Relaxed structures from a DFT study of TiBr4 adsorbed on Al-terminated γ-TiAl(110) precovered with 6.6 C2H5 per nm²

They can include metastable forms and reference structures, such as a clean host or a free molecule. Learned potentials proposed many of the starting structures, and made any amorphous part.

A slab (Al48Br4C18H45Ti37, net moment 0.3 μB), relaxed in rev-vdW-DF2 with the first 48 atoms held:
152
Lattice="12.1905 0 0 -4.0635 11.2331 0 0 0 30" pbc="T T F"
Al 0 1.404 6
Al 4.064 1.404 6
Al 8.127 1.404 6
Al 0 4.212 6
Al 4.064 4.212 6
Al 8.127 4.212 6
Al 0 7.021 6
Al 4.064 7.021 6
Al 8.127 7.021 6
Al 0 9.829 6
Al 4.064 9.829 6
Al 8.127 9.829 6
Ti 2.032 0 7.404
Ti 6.095 0 7.404
Ti 10.159 0 7.404
Ti 2.032 2.808 7.404
Ti 6.095 2.808 7.404
Ti 10.159 2.808 7.404
Ti -2.032 5.617 7.404
Ti 2.032 5.617 7.404
Ti 6.095 5.617 7.404
Ti -2.032 8.425 7.404
Ti 2.032 8.425 7.404
Ti 6.095 8.425 7.404
Al 0 1.404 8.808
Al 4.064 1.404 8.808
Al 8.127 1.404 8.808
Al 0 4.212 8.808
Al 4.064 4.212 8.808
Al 8.127 4.212 8.808
Al 0 7.021 8.808
Al 4.064 7.021 8.808
Al 8.127 7.021 8.808
Al 0 9.829 8.808
Al 4.064 9.829 8.808
Al 8.127 9.829 8.808
Ti 2.032 0 10.212
Ti 6.095 0 10.212
Ti 10.159 0 10.212
Ti 2.032 2.808 10.212
Ti 6.095 2.808 10.212
Ti 10.159 2.808 10.212
Ti -2.032 5.617 10.212
Ti 2.032 5.617 10.212
Ti 6.095 5.617 10.212
Ti -2.032 8.425 10.212
Ti 2.032 8.425 10.212
Ti 6.095 8.425 10.212
Al 0.013 1.44 11.641
Al 8.129 1.377 11.578
Al 0.013 4.236 11.619
Al 4.058 4.202 11.625
Al 8.136 4.219 11.619
Al -0.015 7.016 11.607
Al 8.148 7.036 11.635
Al -0.006 9.818 11.6
Al 8.141 9.819 11.585
Al 4.045 1.392 11.669
Al 4.046 7.019 11.674
Al 4.039 9.824 11.663
Ti 10.181 0.033 12.894
Ti 1.99 0.01 13.046
Ti 6.148 2.706 12.974
Ti 10.119 2.837 12.985
Ti 6.167 5.615 12.961
Ti 6.088 8.44 12.989
Ti 1.992 2.834 13.134
Ti 2.033 5.597 13.144
Ti 10.137 5.667 13.098
Ti -2.036 8.408 13.111
Ti 1.992 8.416 13.077
Ti 2.004 11.182 13.093
Al 8.03 9.832 14.25
Al 8.236 1.36 14.252
Al -0.174 4.196 14.294
Al 4.444 4.187 14.264
Al 0.05 7.026 14.284
Al -0.098 9.847 14.279
Al 0.01 1.345 14.609
Al 4.081 1.412 14.625
Al 7.924 4.17 14.644
Al 4.28 7.018 14.619
H 2.6 8.916 14.924
Al 7.144 7.15 15.033
H -2.548 7.942 15.043
C 1.863 9.789 15.019
Al 5.165 9.893 15.024
H 2.51 10.733 15.013
H 2.352 5.103 15.124
H 9.643 6.105 15.053
C -1.871 7.023 15.095
H 2.269 3.259 15.153
C 1.65 4.213 15.225
H 10.963 0.381 16.5
C 1.336 9.661 16.479
C 11.705 1.197 16.572
C 3.805 1.479 16.639
H 4.039 4.506 16.634
C 3.856 6.709 16.601
C -1.348 7.04 16.556
H 0.261 9.899 16.601
H 10.208 3.847 16.733
C 8.015 3.9 16.653
C 1.223 4.284 16.72
H 2.759 6.795 16.694
H 2.961 2.176 16.764
H 7.636 2.871 16.76
H -0.734 6.158 16.781
H -0.753 7.94 16.768
H 1.473 8.633 16.845
H 3.385 0.508 16.95
H 7.645 0.747 16.887
H 11.108 2.074 16.863
H 0.325 3.691 16.943
H 1.027 5.326 17.004
C 7.472 7.389 16.999
H -3.117 8.91 17.049
C 4.647 10.067 16.959
H 7.245 4.533 17.124
H 3.783 9.403 17.102
H 7.447 9.578 17.118
C 4.334 5.402 17.223
H 4.266 7.54 17.193
H 1.853 10.348 17.162
H 5.427 2.82 17.258
H 5.429 5.36 17.294
H -2.175 7.032 17.277
H 1.202 0.035 17.35
H 2.022 3.918 17.382
C 9.345 4.044 17.393
H 8.048 6.55 17.417
H 6.462 7.283 17.436
C 8.063 8.728 17.448
C 8.377 0.216 17.522
H 9.261 0.863 17.593
H 5.729 1.123 17.619
C 4.941 1.886 17.574
H 5.453 9.602 17.553
C 0.533 0.852 17.657
H 9.48 5.056 17.796
H 1.175 1.707 17.911
H 3.93 5.236 18.238
H 9.424 3.354 18.251
H 7.931 0.156 18.531
H 8.142 8.803 18.547
H 0.037 0.534 18.591
H 4.585 2.035 18.609
Br 1.418 7.006 19.519
Br -0.838 10.099 19.535
Br -2.314 6.674 20.415
Ti -0.409 8.043 20.605
Br 0.11 8.407 22.856

A slab (Al48Br4C18H45Ti37, net moment 0.2 μB), relaxed in rev-vdW-DF2 with the first 48 atoms held:
152
Lattice="12.1905 0 0 -4.0635 11.2331 0 0 0 30" pbc="T T F"
Al 0 1.404 6
Al 4.064 1.404 6
Al 8.127 1.404 6
Al 0 4.212 6
Al 4.064 4.212 6
Al 8.127 4.212 6
Al 0 7.021 6
Al 4.064 7.021 6
Al 8.127 7.021 6
Al 0 9.829 6
Al 4.064 9.829 6
Al 8.127 9.829 6
Ti 2.032 0 7.404
Ti 6.095 0 7.404
Ti 10.159 0 7.404
Ti 2.032 2.808 7.404
Ti 6.095 2.808 7.404
Ti 10.159 2.808 7.404
Ti -2.032 5.617 7.404
Ti 2.032 5.617 7.404
Ti 6.095 5.617 7.404
Ti -2.032 8.425 7.404
Ti 2.032 8.425 7.404
Ti 6.095 8.425 7.404
Al 0 1.404 8.808
Al 4.064 1.404 8.808
Al 8.127 1.404 8.808
Al 0 4.212 8.808
Al 4.064 4.212 8.808
Al 8.127 4.212 8.808
Al 0 7.021 8.808
Al 4.064 7.021 8.808
Al 8.127 7.021 8.808
Al 0 9.829 8.808
Al 4.064 9.829 8.808
Al 8.127 9.829 8.808
Ti 2.032 0 10.212
Ti 6.095 0 10.212
Ti 10.159 0 10.212
Ti 2.032 2.808 10.212
Ti 6.095 2.808 10.212
Ti 10.159 2.808 10.212
Ti -2.032 5.617 10.212
Ti 2.032 5.617 10.212
Ti 6.095 5.617 10.212
Ti -2.032 8.425 10.212
Ti 2.032 8.425 10.212
Ti 6.095 8.425 10.212
Al 0.011 1.412 11.616
Al 4.048 1.384 11.633
Al 8.125 1.404 11.604
Al 0.018 4.238 11.633
Al 4.062 4.207 11.581
Al -0.001 7.032 11.592
Al 4.056 7.048 11.636
Al 0.001 9.814 11.595
Al 8.135 9.788 11.584
Al 8.127 4.216 11.69
Al 8.139 6.998 11.681
Al 4.04 9.856 11.665
Ti 10.193 0.026 12.899
Ti 6.035 2.748 13.019
Ti 2.024 2.813 12.959
Ti 10.219 2.85 13.045
Ti 6.046 5.593 12.975
Ti 2.067 5.656 12.983
Ti 6.057 8.435 13.023
Ti -2.055 11.177 13.004
Ti -1.943 5.597 13.117
Ti -2.011 8.368 13.095
Ti 2.017 8.484 13.087
Ti 1.962 11.231 13.105
Al 8.245 1.366 14.249
Al 8.064 9.803 14.241
Al 4.046 4.202 14.255
Al 0.124 7.013 14.277
Al -0.112 9.847 14.29
Al 8.088 4.122 14.527
Al 0.254 1.337 14.611
Al 0.071 4.209 14.643
Al 3.875 1.441 14.672
Al 4.153 6.974 14.661
H 2.602 8.997 14.947
C -1.832 7.002 15.039
H -2.61 7.841 14.954
C 1.837 9.847 15.038
H 2.454 10.811 15.04
H 9.759 6.027 15.052
Al 6.987 7.271 15.133
Al 5.173 9.915 15.064
H 10.966 0.341 16.36
C 11.698 1.159 16.482
H 7.015 3.112 16.519
H 1.522 3.479 16.5
C 7.655 4.011 16.497
C 0.804 4.319 16.549
H 1.449 5.215 16.493
C -1.286 7.175 16.485
C 1.294 9.699 16.49
H -0.276 6.751 16.638
H 0.225 9.964 16.607
C 3.7 1.456 16.686
H 11.081 2.055 16.658
H 3.675 4.544 16.716
C 3.785 6.746 16.659
H -1.236 8.241 16.746
H 6.988 4.84 16.769
H 2.707 6.967 16.754
H 1.399 8.661 16.833
H 2.885 2.18 16.857
H 3.263 0.483 16.971
H 7.888 0.878 16.982
H -3.238 8.994 16.965
C 4.626 10.059 16.992
C 7.502 7.341 17.065
H 3.706 9.463 17.073
H 9.436 3.01 17.248
H -1.931 6.677 17.223
H 4.302 7.529 17.233
H 1.821 10.358 17.195
C 4.087 5.393 17.297
H 8.2 6.529 17.31
H 5.77 1.203 17.379
H 5.169 5.218 17.389
H 7.337 9.499 17.448
H 1.072 0.007 17.488
H 5.169 2.856 17.484
C 8.799 3.873 17.491
H 9.457 4.753 17.497
C 8.066 8.683 17.542
C 8.47 0.199 17.633
C 4.875 1.804 17.596
H 6.579 7.102 17.626
H 5.365 9.488 17.58
C 0.411 0.865 17.677
H 9.419 0.708 17.844
H 1.057 1.716 17.928
C 0.093 4.29 17.902
H -0.571 3.425 18.02
H -0.516 5.184 18.083
H 3.651 5.3 18.308
H 8.436 3.733 18.526
H 7.917 0.123 18.585
H -0.178 0.628 18.581
H 8.377 8.648 18.601
H 4.63 1.646 18.661
H 0.83 4.246 18.724
Br 1.598 7.385 19.635
Br -0.985 10.183 19.611
Br -2.094 6.606 20.37
Ti -0.365 8.174 20.665
Br 0.015 8.545 22.939

A slab (Al48Br4C18H45Ti37, net moment 0.3 μB), relaxed in rev-vdW-DF2 with the first 48 atoms held:
152
Lattice="12.1905 0 0 -4.0635 11.2331 0 0 0 30" pbc="T T F"
Al 0 1.404 6
Al 4.064 1.404 6
Al 8.127 1.404 6
Al 0 4.212 6
Al 4.064 4.212 6
Al 8.127 4.212 6
Al 0 7.021 6
Al 4.064 7.021 6
Al 8.127 7.021 6
Al 0 9.829 6
Al 4.064 9.829 6
Al 8.127 9.829 6
Ti 2.032 0 7.404
Ti 6.095 0 7.404
Ti 10.159 0 7.404
Ti 2.032 2.808 7.404
Ti 6.095 2.808 7.404
Ti 10.159 2.808 7.404
Ti -2.032 5.617 7.404
Ti 2.032 5.617 7.404
Ti 6.095 5.617 7.404
Ti -2.032 8.425 7.404
Ti 2.032 8.425 7.404
Ti 6.095 8.425 7.404
Al 0 1.404 8.808
Al 4.064 1.404 8.808
Al 8.127 1.404 8.808
Al 0 4.212 8.808
Al 4.064 4.212 8.808
Al 8.127 4.212 8.808
Al 0 7.021 8.808
Al 4.064 7.021 8.808
Al 8.127 7.021 8.808
Al 0 9.829 8.808
Al 4.064 9.829 8.808
Al 8.127 9.829 8.808
Ti 2.032 0 10.212
Ti 6.095 0 10.212
Ti 10.159 0 10.212
Ti 2.032 2.808 10.212
Ti 6.095 2.808 10.212
Ti 10.159 2.808 10.212
Ti -2.032 5.617 10.212
Ti 2.032 5.617 10.212
Ti 6.095 5.617 10.212
Ti -2.032 8.425 10.212
Ti 2.032 8.425 10.212
Ti 6.095 8.425 10.212
Al 0.016 1.439 11.631
Al 8.132 1.376 11.581
Al 0.007 4.238 11.623
Al 4.058 4.203 11.623
Al 8.14 4.221 11.625
Al -0.012 7.019 11.589
Al 8.148 7.033 11.634
Al -0.001 9.827 11.598
Al 8.135 9.814 11.583
Al 4.046 1.405 11.675
Al 4.043 7.015 11.682
Al 4.043 9.823 11.673
Ti 10.203 0.028 12.906
Ti 1.993 0.014 13.024
Ti 6.165 2.719 12.989
Ti 10.131 2.827 12.988
Ti 6.168 5.609 12.976
Ti 6.088 8.413 13.004
Ti 1.97 2.843 13.146
Ti -2.044 5.686 13.091
Ti -2.02 8.424 13.081
Ti 1.988 8.424 13.071
Ti 2.004 11.2 13.095
Ti 2.011 5.591 13.15
Al 8.24 1.362 14.249
Al 4.389 4.179 14.242
Al 8.022 9.811 14.248
Al -0.217 4.194 14.312
Al 0.045 7.045 14.266
Al -0.089 9.864 14.276
Al -0.057 1.325 14.629
Al 4.009 1.417 14.65
Al 7.956 4.163 14.642
Al 4.242 7.004 14.626
H 2.632 8.938 14.898
C -1.884 7.089 15.046
H -2.615 7.965 14.987
C 1.883 9.802 15.017
Al 5.193 9.896 15.021
H 2.519 10.757 14.989
H 9.671 6.152 15.108
Al 7.098 7.165 15.117
H 2.286 5.109 15.18
H 2.18 3.291 15.254
C 1.569 4.242 15.281
H -0.086 7.147 16.428
C -1.194 7.277 16.427
C 1.435 9.67 16.5
C 3.803 6.686 16.607
C 0.037 1.101 16.652
C 3.732 1.478 16.674
H 10.074 3.066 16.706
C 8.098 3.992 16.656
C 1.038 4.376 16.743
H 3.733 4.479 16.664
H 2.716 6.849 16.711
H 0.409 10.029 16.696
H 7.855 10.155 16.739
H 7.511 0.729 16.777
H 2.907 2.199 16.809
H -1.36 8.297 16.802
H 1.478 8.62 16.817
H -2.635 10.651 16.808
H 7.496 3.093 16.872
H 0.063 3.896 16.912
H 3.293 0.514 16.984
H 0.934 5.436 17.006
C 4.807 10.241 16.961
H 9.188 1.159 17.137
H 11.256 1.39 17.086
H 0.774 1.812 17.053
H 7.571 4.824 17.145
C 7.104 7.353 17.12
C -3.65 10.933 17.132
C 9.496 3.833 17.245
H 10.078 4.762 17.165
H 5.258 5.15 17.212
C 4.174 5.333 17.214
H -1.554 6.562 17.174
H 4.274 7.481 17.205
H 6.498 8.27 17.211
H 2.083 10.246 17.175
C 8.407 0.413 17.34
H 5.401 2.766 17.276
H 4.091 9.488 17.328
H 6.425 6.549 17.441
H 1.739 3.931 17.466
H 5.748 10.026 17.496
C 4.885 1.853 17.605
H 5.641 1.059 17.657
H 8.954 8.248 17.904
C 8.25 7.436 18.127
H 8.819 6.498 18.186
H -3.687 10.834 18.232
H 9.481 3.553 18.314
H 3.828 5.229 18.258
H 8.148 0.499 18.411
H 4.537 2.026 18.639
H 7.858 7.628 19.14
Br -0.75 9.81 19.565
Br -0.237 6.012 19.891
Br 2.793 8.369 19.934
Ti 0.545 8.126 20.599
Br 0.367 8.305 22.924

A slab (Al48Br4C18H45Ti37, net moment 0.2 μB), relaxed in rev-vdW-DF2 with the first 48 atoms held:
152
Lattice="12.1905 0 0 -4.0635 11.2331 0 0 0 30" pbc="T T F"
Al 0 1.404 6
Al 4.064 1.404 6
Al 8.127 1.404 6
Al 0 4.212 6
Al 4.064 4.212 6
Al 8.127 4.212 6
Al 0 7.021 6
Al 4.064 7.021 6
Al 8.127 7.021 6
Al 0 9.829 6
Al 4.064 9.829 6
Al 8.127 9.829 6
Ti 2.032 0 7.404
Ti 6.095 0 7.404
Ti 10.159 0 7.404
Ti 2.032 2.808 7.404
Ti 6.095 2.808 7.404
Ti 10.159 2.808 7.404
Ti -2.032 5.617 7.404
Ti 2.032 5.617 7.404
Ti 6.095 5.617 7.404
Ti -2.032 8.425 7.404
Ti 2.032 8.425 7.404
Ti 6.095 8.425 7.404
Al 0 1.404 8.808
Al 4.064 1.404 8.808
Al 8.127 1.404 8.808
Al 0 4.212 8.808
Al 4.064 4.212 8.808
Al 8.127 4.212 8.808
Al 0 7.021 8.808
Al 4.064 7.021 8.808
Al 8.127 7.021 8.808
Al 0 9.829 8.808
Al 4.064 9.829 8.808
Al 8.127 9.829 8.808
Ti 2.032 0 10.212
Ti 6.095 0 10.212
Ti 10.159 0 10.212
Ti 2.032 2.808 10.212
Ti 6.095 2.808 10.212
Ti 10.159 2.808 10.212
Ti -2.032 5.617 10.212
Ti 2.032 5.617 10.212
Ti 6.095 5.617 10.212
Ti -2.032 8.425 10.212
Ti 2.032 8.425 10.212
Ti 6.095 8.425 10.212
Al 0.012 1.413 11.616
Al 4.047 1.384 11.633
Al 8.125 1.405 11.603
Al 0.018 4.238 11.633
Al 4.06 4.206 11.581
Al -0.002 7.032 11.593
Al 4.054 7.048 11.636
Al 0.001 9.814 11.595
Al 8.136 9.789 11.584
Al 8.128 4.215 11.69
Al 8.14 6.997 11.68
Al 4.04 9.856 11.665
Ti 10.195 0.03 12.897
Ti 6.033 2.747 13.019
Ti 2.021 2.813 12.963
Ti 10.221 2.853 13.048
Ti 6.045 5.59 12.972
Ti 2.064 5.654 12.983
Ti 6.059 8.434 13.016
Ti -2.055 11.178 13.005
Ti -1.944 5.596 13.121
Ti -2.011 8.368 13.097
Ti 2.018 8.484 13.087
Ti 1.963 11.232 13.104
Al 8.246 1.368 14.246
Al 8.062 9.803 14.241
Al 4.046 4.203 14.255
Al 0.126 7.014 14.278
Al -0.11 9.847 14.289
Al 8.085 4.124 14.527
Al 0.262 1.337 14.62
Al 3.887 1.442 14.675
Al 0.076 4.209 14.657
Al 4.155 6.976 14.652
H 2.602 8.997 14.947
C -1.829 7.004 15.047
H -2.607 7.841 14.959
C 1.84 9.849 15.037
Al 5.165 9.904 15.05
H 2.458 10.812 15.035
H 9.765 6.028 15.059
Al 6.988 7.265 15.121
H 10.974 0.329 16.361
C 11.703 1.15 16.489
H 7 3.086 16.503
H 1.507 3.497 16.534
C 7.634 3.989 16.494
H 1.421 5.232 16.526
C -1.287 7.181 16.494
C 1.301 9.708 16.491
C 0.781 4.331 16.574
H 0.233 9.981 16.611
C 3.678 1.455 16.686
H 11.081 2.043 16.662
H 3.651 4.552 16.709
H -0.28 6.753 16.651
C 3.789 6.752 16.651
H 2.712 6.983 16.748
H 2.857 2.179 16.831
H 6.959 4.812 16.766
H -1.232 8.247 16.751
H 1.4 8.671 16.837
H 7.818 0.872 16.893
H 3.232 0.484 16.962
H 8.936 8.976 16.976
C 4.618 10.08 16.974
C 7.491 7.317 17.056
H 3.714 9.463 17.085
H 9.443 3.025 17.228
H -1.938 6.689 17.231
H 4.313 7.531 17.225
H 1.835 10.366 17.191
C 4.079 5.396 17.287
H 8.187 6.5 17.29
H 5.159 5.207 17.369
H 5.713 1.182 17.473
H 5.14 2.848 17.515
C 8.771 3.852 17.497
H 9.396 4.755 17.545
H 7.324 9.466 17.484
H -2.995 11.231 17.506
C 8.434 0.238 17.56
C 4.821 1.804 17.636
H 6.565 7.072 17.609
C 8.056 8.65 17.555
H 5.376 9.551 17.576
H 9.372 0.782 17.729
C 0.406 0.856 17.691
H 1.051 1.706 17.949
C 0.06 4.292 17.923
H -0.599 3.422 18.031
H -0.554 5.183 18.105
H 3.652 5.308 18.302
H 7.902 0.189 18.525
H 8.401 3.656 18.519
H -0.192 0.618 18.59
H 8.374 8.596 18.61
H 4.526 1.672 18.692
H 0.792 4.245 18.748
Br 1.647 7.322 19.642
Br -1.088 9.982 19.552
Ti 0.72 9.144 20.803
Br 2.333 10.831 21.027
Br -0.031 8.447 22.904

A slab (Al48Br4C18H45Ti37, net moment 0.3 μB), relaxed in rev-vdW-DF2 with the first 48 atoms held:
152
Lattice="12.1905 0 0 -4.0635 11.2331 0 0 0 30" pbc="T T F"
Al 0 1.404 6
Al 4.064 1.404 6
Al 8.127 1.404 6
Al 0 4.212 6
Al 4.064 4.212 6
Al 8.127 4.212 6
Al 0 7.021 6
Al 4.064 7.021 6
Al 8.127 7.021 6
Al 0 9.829 6
Al 4.064 9.829 6
Al 8.127 9.829 6
Ti 2.032 0 7.404
Ti 6.095 0 7.404
Ti 10.159 0 7.404
Ti 2.032 2.808 7.404
Ti 6.095 2.808 7.404
Ti 10.159 2.808 7.404
Ti -2.032 5.617 7.404
Ti 2.032 5.617 7.404
Ti 6.095 5.617 7.404
Ti -2.032 8.425 7.404
Ti 2.032 8.425 7.404
Ti 6.095 8.425 7.404
Al 0 1.404 8.808
Al 4.064 1.404 8.808
Al 8.127 1.404 8.808
Al 0 4.212 8.808
Al 4.064 4.212 8.808
Al 8.127 4.212 8.808
Al 0 7.021 8.808
Al 4.064 7.021 8.808
Al 8.127 7.021 8.808
Al 0 9.829 8.808
Al 4.064 9.829 8.808
Al 8.127 9.829 8.808
Ti 2.032 0 10.212
Ti 6.095 0 10.212
Ti 10.159 0 10.212
Ti 2.032 2.808 10.212
Ti 6.095 2.808 10.212
Ti 10.159 2.808 10.212
Ti -2.032 5.617 10.212
Ti 2.032 5.617 10.212
Ti 6.095 5.617 10.212
Ti -2.032 8.425 10.212
Ti 2.032 8.425 10.212
Ti 6.095 8.425 10.212
Al 0.006 1.436 11.583
Al 8.12 1.365 11.581
Al 0.004 4.227 11.623
Al 4.063 4.218 11.62
Al 8.13 4.225 11.613
Al -0.011 7.011 11.585
Al 8.149 7.038 11.631
Al -0.001 9.825 11.585
Al 8.147 9.825 11.642
Al 4.052 1.407 11.655
Al 4.05 7.02 11.701
Al 4.049 9.812 11.685
Ti 10.18 0.019 12.947
Ti 2.027 0.05 12.994
Ti 6.137 2.722 12.976
Ti 10.093 2.816 12.978
Ti 6.194 5.639 12.994
Ti -2.012 8.406 13.04
Ti 2.01 2.851 13.139
Ti -2.045 5.674 13.067
Ti 1.966 8.412 13.073
Ti 6.133 8.416 13.068
Ti 1.979 11.189 13.094
Ti 1.986 5.594 13.159
Al 8.188 1.345 14.239
Al -0.097 1.411 14.232
Al 4.391 4.209 14.236
Al -0.237 4.174 14.323
Al 0.018 7.035 14.272
Al -0.127 9.853 14.263
Al 4.092 1.431 14.643
Al 7.947 4.158 14.63
Al 4.218 7.002 14.625
Al 7.99 9.896 14.611
H 2.563 8.907 14.918
H 9.604 6.144 15.023
C -1.927 7.072 15.014
H -2.641 7.957 14.956
C 1.831 9.786 15.01
Al 5.096 9.852 15.037
H 2.485 10.723 15.012
H 2.227 3.271 15.212
Al 7.068 7.124 15.199
C 1.546 4.17 15.304
H 2.184 5.095 15.282
H -2.395 10.632 16.209
C -1.295 7.174 16.432
H -0.2 6.971 16.483
C 1.291 9.657 16.465
C -3.405 10.266 16.46
C 8.088 3.877 16.63
H 3.786 4.456 16.649
C 3.727 6.66 16.598
H 0.196 9.8 16.568
C 3.72 1.442 16.655
H 10.01 2.839 16.701
H 2.627 6.747 16.67
H 7.623 0.797 16.847
H 2.842 2.097 16.786
H 7.454 2.992 16.809
C 1 4.081 16.759
H -1.424 8.185 16.841
H 3.349 0.444 16.943
H -0.309 0.968 16.86
H 0.417 3.16 16.913
H 1.505 8.656 16.865
H 0.35 4.931 17.01
H -3.26 9.311 16.989
C 4.578 10.092 16.957
H 10.114 4.545 17.12
H 7.573 4.706 17.14
H -1.746 6.456 17.127
H 1.739 10.404 17.133
C 9.478 3.653 17.222
H 5.268 5.213 17.21
C 4.174 5.332 17.206
C 7.119 7.374 17.203
H 4.125 7.483 17.21
H 3.701 9.462 17.165
H 5.274 2.84 17.332
H 6.9 8.454 17.254
C 12.16 0.032 17.387
H 9.302 0.896 17.394
C 8.393 0.282 17.45
H 1.822 4.079 17.492
H 6.163 6.893 17.466
H 5.389 9.63 17.546
H 5.659 1.149 17.634
C 4.833 1.873 17.613
H 7.165 10.864 17.812
H 0.618 0.326 18.23
H 3.829 5.205 18.249
H 9.445 3.399 18.297
H 8.514 6.027 18.276
C 8.132 7.056 18.31
H 8.998 7.731 18.288
H 8.04 0.309 18.497
H 4.466 1.966 18.65
H 7.665 7.187 19.3
Br -0.936 9.802 19.476
Br -0.278 6.032 19.851
Br 2.656 8.504 19.943
Ti 0.404 8.181 20.558
Br 0.164 8.374 22.876
